When the etch step (*Si)2SiCl2 → the surface without it + SiCl2(g) (SiCl2 leaving; once the site has reacted with 1 HCl) on Si(100)-(2×1) surface with every surface dimer terminated by one Cl per atom (simulation cell with a 1.18 nm² cross-section parallel to the surface) is calculated with transition-state theory on HSE06-D3(BJ)//r2SCAN+rVV10 (remark: r2SCAN+rVV10 missed its lab check on barriers; includes the strain of a crowded layer; the products lie above the transition state), the log10[k(25 °C)/s⁻¹] for crossing the barrier is -27.5, the log10[k(250 °C)/s⁻¹] for crossing the barrier is -9.8 and the log10[k(600 °C)/s⁻¹] for crossing the barrier is -0.4.
When the reaction CH2* → CH* + H* (decomposition of an adsorbed fragment; the group's H moves to a surface Si atom that is two bonds from its site) bridging the two atoms of one dimer (Si and Si) on otherwise clean Si<sub>0.5</sub>Ge<sub>0.5</sub>(001)-(2×1) coherently strained to Si (−2.0% strain) (cell cross-section 2.36 nm² parallel to the surface) is calculated with transition-state theory on HSE06-D3(BJ)//r2SCAN+rVV10 (remark: r2SCAN+rVV10 missed its lab check on barriers; one random arrangement of the alloy), the lg(k/s⁻¹) at 400 °C is -4.8, the lg(k/s⁻¹) at 600 °C is -0.7, the lg(k/s⁻¹) at 800 °C is 1.9 and the lg(k/s⁻¹) at 1000 °C is 3.7.
When the reaction O-H* + Si(nPr)(OMe)3 → O-Si(OMe)3* + C3H8 (first ligand exchange) on low-cristobalite SiO<sub>2</sub>(101) with 4.9 single silanol groups per square nanometre (cell cross-section 1.63 nm² parallel to the surface) is calculated with transition-state theory on r2SCAN+rVV10 (remark: this method missed its lab check on barriers; a higher saddle may lie on the way), the log10 k (s⁻¹) for barrier crossing from the adsorbed state, 100 °C is -13.9, the log10 k (s⁻¹) for barrier crossing from the adsorbed state, 200 °C is -8.4, the log10 k (s⁻¹) for barrier crossing from the adsorbed state, 300 °C is -4.8 and the log10 k (s⁻¹) for barrier crossing from the adsorbed state, 400 °C is -2.3.